First-principles data

| crystal | system | method | remark | surface binding energy of the solute relative to a substitutional site in bulk Mo, negative for binding, for the site inherited from the cleaved boundary [eV] |
|---|---|---|---|---|
| germanium solute at the Σ5 (310)[001] coincidence-site-lattice symmetric tilt boundary in bcc molybdenum | one solute atom per 0.78 nm² | r²SCAN | not checked against measurements | -2.17 |